DFT results

* diamond-cubic germanium (space group Fd3̄m), vacancy, at the measured lattice, charge -3, spin 1/2, about C1 symmetry, nucleus: Ge with 4 Ge at 2.46 to 2.53 Å, 2.53 Å from the atom with the most spin: HSE06 hybrid DFT (remark: probably depends on the cell's size; sensitive to the k-mesh; rough, as it's sensitive to the k-mesh; the isotropic part lacks core polarization) ⁷³Ge Fermi contact hyperfine interaction -22.6 MHz, b(⁷³Ge) (hyperfine tensor with A∥ = a + 2b) -3.27 MHz
* zinc-blende SiGe, Si vacancy neighboring a B-on-Si substitution, an ordered alloy, charge -1, spin 1, about Cs symmetry, nucleus: Ge with 3 Si at 2.42 Å, with the most spin: DD-PBE0 on HSE06 geometries (remark: the isotropic part lacks core polarization) ⁷³Ge Fermi contact hyperfine interaction -96.7 MHz, b(⁷³Ge) (hyperfine tensor with A∥ = a + 2b) -6.27 MHz
* beta-trisilicon tetranitride, Si vacancy neighboring a Ge-on-Si substitution, charge -1, spin 1/2, about C1 symmetry, nucleus: Ge with 4 N at 1.80 to 1.87 Å, part of the defect, 3.73 Å from the atom with the most spin: HSE06 hybrid DFT (remark: the isotropic part lacks core polarization) ⁷³Ge Fermi contact hyperfine interaction -0.03 MHz, b(⁷³Ge) (hyperfine tensor with A∥ = a + 2b) -0.05 MHz
* low quartz (silicon(IV) oxide), O interstitial neighboring a Ge-on-Si substitution, charge -1, spin 1/2, about C1 symmetry, nucleus: Ge with 5 O at 1.76 to 1.91 Å, part of the defect, 1.91 Å from the atom with the most spin: r2SCAN on HSE06 geometries (remark: the isotropic part lacks core polarization) ⁷³Ge Fermi contact hyperfine interaction 34.3 MHz, b(⁷³Ge) (hyperfine tensor with A∥ = a + 2b) 1.03 MHz
* wurtzite gallium mononitride, Ge-on-N substitution, charge 0, spin 1/2, about C1 symmetry, nucleus: Ge with 4 Ga at 2.24 to 2.33 Å, part of the defect and with the most spin: r2SCAN on HSE06 geometries (remark: the isotropic part lacks core polarization) ⁷³Ge Fermi contact hyperfine interaction 8.68 MHz, b(⁷³Ge) (hyperfine tensor with A∥ = a + 2b) -26.6 MHz
* hexagonal germanium(IV) oxide, B-on-Ge substitution, charge +1, spin 1, about C1 symmetry, nucleus: Ge with 4 O at 1.73 to 1.81 Å, 3.35 Å from the atom with the most spin: PBEsol on HSE06 geometries (remark: a lower, rearranged state exists; the isotropic part lacks core polarization) ⁷³Ge Fermi contact hyperfine interaction 4.69 MHz, b(⁷³Ge) (hyperfine tensor with A∥ = a + 2b) -0.04 MHz
* diamond cubic Si (space group Fd-3m), Ge on Si's site next to interstitial N, charge 0, spin 1/2, about Cs symmetry, nucleus: Ge with 4 Si at 2.41 to 2.49 Å, part of the defect, 3.98 Å from the atom with the most spin: DD-PBE0 on HSE06 geometries (remark: the isotropic part lacks core polarization) ⁷³Ge Fermi contact hyperfine interaction 0.06 MHz, b(⁷³Ge) (hyperfine tensor with A∥ = a + 2b) 0.02 MHz